Computed values

## monoclinic HfO2 (P21/c), complex of a vacant O site and Sr replacing Hf, charge +1, spin 1/2, on the O site with 3 Hf at a mean 2.08 Å, about C1 symmetry, nucleus: Hf with 7 O at 2.06 to 2.24 Å, 3.54 Å from the atom with the most spin
DD-PBE0 on HSE06 geometries results
remark: this charge is never the stable one
∫(ρ↑ − ρ↓) dV over the atom's Voronoi cell: -0.002 electrons